r²SCAN predicts that a (100)-cut slab of FeHf₄ (slab thickness of about 12 Å) has a D(E) averaged from about 0.2 eV below to about 0.2 eV above EF of 0.931 states/eV per atom, a spin polarization near the Fermi level of -0.69 % and a maximum local spin moment of 1.150 μB.
HSE predicts that a (0001) film of CoCu4 (about 10 Å thick ({111} on the underlying cubic axes), with Fe for the outermost Cu) has a D(E) averaged from about 0.2 eV below to about 0.2 eV above EF of 0.366 states/eV per atom, a spin polarization near the Fermi level of -38.28 % and a maximum local spin moment of 3.203 μB.